1. Zr6CI12 [R-3]: r2SCAN+rVV10 elastic stiffness C11 48.9 GPa, elastic stiffness C12 11.7 GPa, elastic stiffness C13 8.1 GPa, elastic stiffness C33 37.1 GPa, elastic stiffness C44 13.8 GPa, elastic stiffness C14 -0.6 GPa
2. orthorhombic AlNi<sub>2</sub>Sc<sub>2</sub> [No. 71]: r2SCAN optical reflectivity R at 450 nm 49 %, optical reflectivity R at 550 nm 47 %, optical reflectivity R at 633 nm 51 %, optical reflectivity R at 650 nm 52 %
3. triclinic PtGe<sub>3</sub>P<sub>2</sub> [No. 1]: HSE06 calculated direct band gap 0.94 eV, calculated E<sub>g</sub>^SOC 0.43 eV, calculated lowest direct energy gap with spin–orbit effects 0.96 eV
4. monoclinic Pa<sub>5</sub>LiS<sub>8</sub> [No. 5]: r2SCAN bare plasma frequency ω<sub>pl</sub> 0.53 eV, Fermi velocity v<sub>F</sub> (rms) 0.67 ×10⁵ m/s, resistivity–mean free path product (ρλ) 129 ×10⁻¹⁶ Ω m², minimum unscreened plasma frequency 0.44 eV, ω<sub>p</sub>,max 0.64 eV, ρ<sub>0λ</sub> along the best axis 95.4 ×10⁻¹⁶ Ω m²
5. triclinic Cr<sub>3</sub>Sr<sub>5</sub>F<sub>19</sub> [No. 1]: HSE06 calculated E<sub>gap</sub> 4.7 eV
6. Ag2Au3Zn3 [Immm]: r2SCAN silver 4d density of states at the Fermi energy per eV per silver atom 0.041, gold 5d density of states at the Fermi energy per eV per gold atom 0.075, zinc 3d density of states at the Fermi energy per eV per zinc atom 0.005
7. triclinic FeCl<sub>6</sub> [No. 2]: r2SCAN+U+rVV10 occupation n_3d per Fe atom 5.8, occupied Fe 3d band centre relative to the VBM -6.11 eV, occupation n_3p per Cl atom 5.2, occupied Cl 3p band centre relative to the VBM -2.18 eV
8. tetragonal Fe<sub>2</sub>Ba<sub>3</sub>O<sub>5</sub>Te [No. 123]: r2SCAN shifted to the HSE06 gap long-wavelength refractive index 2.44, electronic dielectric constant 5.94, n at 589 nm 2.57, long-wavelength refractive-index anisotropy 0.022, birefringence (λ = 589 nm) 0.124, threshold energy for direct absorption of 1 per micrometer 1.28 eV
9. orthorhombic Cu<sub>4</sub>Pt<sub>5</sub>Mn [No. 51]: r2SCAN (remark: elastically unstable) elastic stiffness C44 95.7 GPa, elastic stiffness C55 -20.2 GPa, elastic stiffness C66 88.3 GPa
10. monoclinic HgAsF<sub>7</sub> [No. 14]: r2SCAN+rVV10 ΔH<sub>f</sub> -2.1 eV per atom
11. monoclinic Al<sub>5</sub>Ag<sub>3</sub> [No. 12]: r2SCAN Bader partial charge averaged over Ag sites -0.88 e, Bader partial charge averaged over Al sites 0.53 e
12. monoclinic Tc<sub>4</sub>U<sub>2</sub>La<sub>3</sub> [No. 12]: r2SCAN DOS at E<sub>F</sub> with SOC 1.00 per eV per atom